First-principles data

formula; symmetry; case; functional; remark; result
Ge3BiGaTe6; Cm, No. 8; -; LDA; doubtful: the average over energy may be far from the value at the Fermi level itself, and can even change the other way; electronic density of states near the Fermi level (within about 0.4 eV) 0.362 states/eV per atom
Co5NiCu2; Pmm2; Ru substituting for Co (next to 8 Co and 4 Cu), 1 in 20; HSE06; doubtful; net spin magnetization integrated over the cell 41.84 μB